Calculated properties

monoclinic Li4Ni3Co3Sn2O16 in Cm, monoclinic
functional: r2SCAN+U
other spins edge below the valence band top: 0.43 eV
other spins edge above the conduction band bottom: 0.36 eV

monoclinic In2PaBr4Cl2 in C2/m, monoclinic
functional: r2SCAN+rVV10
other spins edge below the valence band top: 1.88 eV
other spins edge above the conduction band bottom: 0.40 eV

monoclinic RaVF6 in C2/m, monoclinic
functional: r2SCAN+U
other spins edge below the valence band top: 2.46 eV
other spins edge above the conduction band bottom: 0.72 eV

monoclinic Pb2YbSbO6 in C2/m, monoclinic
functional: r²SCAN
other spins edge below the valence band top: 0.04 eV
other spins edge above the conduction band bottom: 1.98 eV

K3VF6 in C2/m
functional: r2SCAN+U
other spins edge below the valence band top: 3.60 eV
other spins edge above the conduction band bottom: 1.25 eV

orthorhombic Rb2CuMnCl5 in Cmc21, orthorhombic
functional: r2SCAN+U+rVV10
other spins edge below the valence band top: 0.00 eV
other spins edge above the conduction band bottom: 0.05 eV

triclinic LiWF6 in P-1, triclinic
functional: r2SCAN+U
other spins edge below the valence band top: 3.81 eV
other spins edge above the conduction band bottom: 0.47 eV

triclinic Tb6OsI10 in P-1, triclinic
functional: r2SCAN+rVV10
other spins edge below the valence band top: 0.18 eV
other spins edge above the conduction band bottom: 0.72 eV

rhombohedral K4Np3PuS8 in R-3m, rhombohedral
functional: r2SCAN+rVV10
other spins edge below the valence band top: 2.34 eV
other spins edge above the conduction band bottom: 0.68 eV

triclinic MnVF6 in P-1, triclinic
functional: r2SCAN+U
other spins edge below the valence band top: 2.98 eV
other spins edge above the conduction band bottom: 0.95 eV

rhombohedral Li4Sc3NpTe8 in R-3m, rhombohedral
functional: r2SCAN+rVV10
other spins edge below the valence band top: 0.64 eV
other spins edge above the conduction band bottom: 0.11 eV

monoclinic BaBeNpS4 in P21/m, monoclinic
functional: r²SCAN
other spins edge below the valence band top: 0.05 eV
other spins edge above the conduction band bottom: 0.89 eV

triclinic Pr4V5Si4O22 in P-1, triclinic
functional: r2SCAN+U
other spins edge below the valence band top: 2.31 eV
other spins edge above the conduction band bottom: 0.75 eV

triclinic FeV3Sb2(PO4)6 in P1, triclinic
functional: r2SCAN+U
other spins edge below the valence band top: 0.18 eV
other spins edge above the conduction band bottom: 0.36 eV

Eu2Mo3O12 in Pba2
functional: r²SCAN
other spins edge below the valence band top: 0.16 eV
other spins edge above the conduction band bottom: 3.21 eV

triclinic CoNb3(PO4)6 in P1, triclinic
functional: r2SCAN+U
other spins edge below the valence band top: 0.02 eV
other spins edge above the conduction band bottom: 1.49 eV

tetragonal RhNpO4 in I41md, tetragonal
functional: r2SCAN+U
other spins edge below the valence band top: 0.00 eV
other spins edge above the conduction band bottom: 0.50 eV

monoclinic C8H14N4NiO8 in C2/c, monoclinic
functional: r2SCAN+rVV10
other spins edge below the valence band top: 0.12 eV
other spins edge above the conduction band bottom: 0.10 eV

CrNpCl6 in C2/m
functional: r2SCAN+U+rVV10
other spins edge below the valence band top: 2.21 eV
other spins edge above the conduction band bottom: 1.83 eV

orthorhombic Al2VO5 in Cmcm, orthorhombic
functional: r2SCAN+U
other spins edge below the valence band top: 1.56 eV
other spins edge above the conduction band bottom: 0.86 eV

trigonal Ni15Ti4O24 in P-3m1, trigonal
functional: r2SCAN+U
other spins edge below the valence band top: 0.27 eV
other spins edge above the conduction band bottom: 0.02 eV

monoclinic NiCo(TeO3)2 in C2, monoclinic
functional: r2SCAN+U
other spins edge below the valence band top: 0.43 eV
other spins edge above the conduction band bottom: 0.24 eV

triclinic Fe2ScSnO6 in P1, triclinic
functional: r2SCAN+U
other spins edge below the valence band top: 1.03 eV
other spins edge above the conduction band bottom: 1.22 eV

monoclinic Ba3CuU2S9 in Cm, monoclinic
functional: r2SCAN+rVV10
other spins edge below the valence band top: 0.03 eV
other spins edge above the conduction band bottom: 0.77 eV